Calculated properties

LDA (rigid bands) gives electron-doped Br/Si₃/CH3 (2.2e13 cm⁻², strain −2.5%) an electric-field-induced band gap shift of 21 meV, a gate voltage Vg of 1.49 V and a capacitance equivalent thickness of 1.43 nm.
DFT-r2SCAN predicts that 2% compressively strained Cl/Si₅/NC with an areal hole concentration of 2.5e13 cm⁻² has an electric-field-induced band gap shift of -66 meV, a gate voltage Vg of -2.86 V and a capacitance equivalent thickness of 1.52 nm.